Computed values

The etch step *Al + *OH + HF(g) + H2O(g) → *Al-F + H2O(g) + H2O(g) (HF turning OH into H2O, with H2O as the proton's relay) on hydroxylated α-Al2O3(0001) surface (15.3 bridging OH/nm²) (cell area 1.37 nm²) was studied in HSE06-D3(BJ)//r2SCAN+rVV10 (remark: not checked against measurements; a better way to the gas may need less; a surface atom is also pulled from its site), where its total desorption energy of both gaseous products equals 1.84 eV. The etch step *Zn + *OH + HF(g) + H2O(g) → *Zn-F + H2O(g) + H2O(g) (HF turning OH into H2O, with H2O as the proton's relay) on hydroxylated w-ZnO(0001), bridging OH 5.6 nm⁻² (in-plane cell area of 1.08 nm²) was studied in RPBE//r2SCAN+rVV10 (remark: not checked against measurements; a better way to the gas may need less; other bonds change too; the polar slab has an unscreened field), where its total desorption energy of the two gaseous products equals 1.50 eV. Within rev-vdW-DF2//r2SCAN+rVV10, the etch step (*O)Si(OH)3 + H2O(g) + H2O(g) → *OH + H2O(g) + Si(OH)4(g) (H2O breaking the last Si-O back bond, with a second H2O as the proton's relay; once the site has reacted with 2 H2O) on α-quartz SiO2 (10-10) slab, vicinal silanol coverage 7.6 nm⁻² (in-plane cell area of 1.31 nm²) (remark: not checked against measurements; a better way to the gas may need less; other bonds change too) is found to have a total desorption energy of the two gaseous products of 1.75 eV.